Calculations on Ni3Sc2Zn (space group P63/mmc) with LDA yield a near-Fermi-level density of states (DOS, window half-width ≈ 0.4 eV) of 0.675 states/eV per atom.